First-principles data

PBE+D3(BJ) run on TiSnS2Se2 (P2/m, monoclinic), nanosheet, N = 2 layers finished: electronic density of states at the Fermi level N(EF) = 0.239 states/eV per atom
PBEsol run on HfGeZrTiO8 (I-4) finished: transverse elastic wave velocity in the polycrystal = 2.671 km/s, elastic-constant Debye temperature TD = 412.1 K